GaN(0001) with NH2 and NH3 coadsorbed in a 3:1 ratio and occupying all top-layer Ga sites, band of the scissor of NH2 bonded to Ga (the 3rd highest in wavenumber of 4 such; 2 modes per cell), 1.0 nm² surface cell; rev-vdW-DF2 (remark: the slab has an unscreened polarization field); intensity-weighted band centre (harmonic) 1531 cm⁻¹
interstitial oxygen in amorphous indium gallium zinc oxide (In:Ga:Zn = 3:1:2), site relaxing to a peroxide at q = 0, first O: d(O–In) = 2.12, 2.20 Å, second O: d(O–Zn) = 2.03 Å, d(O–In) = 2.19, 2.27 Å; HISS (remark: a learned potential made the glass; not checked against measurements, and a related check on crystals missed; one site in one model); transition level ε(0/2−) measured down from the CBM 1.06 eV; transition level ε(0/2−) measured from the VBM 2.12 eV
clean Ir(111), Si atom (in C2H6NSi; bonded to N, and to 3 Ir of the surface) of reacted SiH3(NMe2) (split into C2H6NSi (on Ir) and 3 × H (on Ir)), surface coverage 0.98 nm⁻²; r²SCAN ΔSCF on r²SCAN+rVV10 geometries (remark: its lab check passed, but had no case like this; other products may be lower); EB(Si 2p3/2) (EF = 0, calibrated to one experimental line) 100.03 eV
a-InGaZnO4 at a low density of 4.75 g/cm³, O atom (bonded to 1 In, 1 Ga and 1 Zn; 3.52 Å from the defect) at interstitial H (charge +1; as a hydroxyl; nearest metals Ga at 2.5 Å, Ga at 2.5 Å, Zn at 2.6 Å, In at 2.9 Å and In at 3.2 Å); DFT (r2SCAN) (remark: such values missed their lab check; a learned potential made the glass; the structure isn't a minimum in HSE06); C_Q (e²qQ/h) of ¹⁷O 5.29 MHz; quadrupolar asymmetry parameter ηQ 0.21
monoclinic HfO2, P substitutional on Hf, charge 0, spin 1/2, about C1 symmetry, nucleus: O with 1 P at 1.57 Å and 2 Hf at 2.21 to 2.29 Å, 1.57 Å from the atom with the most spin; r²SCAN on HSE06 geometries (remark: this charge is never the stable one); ¹⁷O quadrupole coupling constant -5.84 MHz; Voronoi atomic spin population ρ 0.080 electrons
antiparallel bilayer of MoS2 midway between AbA BaB and AbA CbC stacking, anion positions in capital letters, lowest atomic plane first; r²SCAN+rVV10 (remark: not checked against measurements); total energy minus that of the AbA BaB stacking sequence 19.59 meV per unit cell; vertical distance between the nearest atomic planes of adjacent layers 3.242 Å
SiO2/Si(001) (model 3), O atom (bonded to 2 Si at 1.61 to 1.64 Å with an angle of 131°; 3.3 Å from the defect's centre; 1.6 Å into the Si from the interface) at a Si dangling bond (backed by three Si, a model of the Pb1 centre) (charge +1; 1.4 Å into the Si from the interface) in a stack; HSE06 ΔSCF (remark: atoms' shifts narrowly missed their lab check; one small model of the interface); change in the same atom's O 1s binding energy on introducing the defect 0.48 eV
4H-SiC, In substitutional on Si, 4H, charge state 0, S = 1/2, Si(h) site, approx. C1 symmetry; hybrid DFT (HSE06); net unpaired spin on all carbon atoms combined 0.93 electrons; net unpaired spin on all indium atoms combined 0.04 electrons; net unpaired spin on all silicon atoms combined 0.03 electrons
Ag in Fm-3m, jump of one solute Mn atom into a neighboring Ag vacancy, 2.9 Å jump with fractional vector 0, 0.5, 0.5; RPBE + a wind-force scattering model (remark: the same calculation in r2SCAN missed its lab check); electron-wind parameter K = ρZ_wind for I ∥ jump vector, counted negative when the wind drives the atom along the electron flow -95 μΩ-cm
rutile SnO2 in P42/mnm, no. 136, averaged over crystallographic directions; PBEsol (partly with r²SCAN force constants) + Boltzmann transport (3- and 4-phonon scattering) (remark: not checked against measurements); lattice thermal conductivity κ_pure at 300 K (no phonon-isotope scattering) 40.2 W/(m K)
zircon (ZrSiO4), H interstitial defect complexed with an O monovacancy, minimum-energy configuration at every charge state; hybrid DFT (HSE06) (remark: the supercell may bias an open shell's anisotropy; not checked against measurements); Fermi level above EV at which the stable charge state changes between -2 and -3, for a hydrostatic volume change of -1.5% 6.256 eV; Fermi level above EV at which the stable charge state changes between -2 and -3, for a hydrostatic volume change of +1.5% 6.107 eV; (-2/-3) charge transition level above the VBM at -2% biaxial strain in the (001) plane 6.304 eV; (-2/-3) charge transition level above the VBM at +2% biaxial strain in the (001) plane 6.048 eV; CTL (-2/-3) from the valence band edge at -1% strain, [100] uniaxial loading, most favourable orientation 6.219 eV; CTL (-2/-3) from the valence band edge at +1% strain, [100] uniaxial loading, most favourable orientation 6.158 eV
clean Mo(110), reaction MoO2Cl2 → MoO2Cl* + Cl* at a full inhibitor layer of methanethiol (bound by MeSH → CH3S* + ½ H2; 7.8 per nm²), surface cell area 1.54 nm²; r²SCAN+rVV10 (remark: not checked against measurements; a product has no bond to the surface, and might desorb; includes a rearrangement of the surface; the inhibitors move aside, over an unknown barrier); reaction energy with the products still adsorbed, referenced to the separated reactants -0.79 eV
gas-phase dissociative ionization e⁻ + PPhCl2 → PPhCl + Cl⁺ + 2 e⁻; r²SCAN-D4//ωB97X-D3(BJ) (remark: not checked against measurements); reaction threshold energy from thermochemistry at 0 K 16.22 eV
zinc-blende Ge0.5Si0.5, Al substitutional on Ge, ordered approximant, net defect charge -1 e, 1×10²⁶ defects/m³, e-ph scattering omitted; HSE06 (partly with r²SCAN force constants) + T-matrix and Boltzmann transport (remark: the same calculation in r2SCAN missed its lab check on dopants that give free carriers; the real, disordered material conducts heat much less well); relative lowering of the 300 K lattice thermal conductivity 32 %; thermal resistivity increment ΔW (300 K) 3.6 m K/kW
amorphous InGaO_x (In/Ga = 3/1), In atom (bonded to 4 O; to 5 O without the defect; 3.65 Å from the defect) at an O vacancy holding one H (charge +1; as H on metal; the missing O was bonded to 3 In and 1 Ga; nearest metals Ga at 1.7 Å, In at 2.2 Å, In at 2.5 Å, Ga at 3.3 Å and In at 3.4 Å); DFT (r2SCAN) (remark: such values missed their lab check, which had only other elements; a learned potential made the glass); ¹¹⁵In quadrupolar coupling constant C_Q -296 MHz; quadrupolar asymmetry parameter ηQ 0.89
BuSH adsorbed on bare Cu(111), adsorbed as the whole molecule, 1.14 per square nanometre; vdW-DF2; shortest S(adsorbate)-Cu(surface) bond length 2.61 Å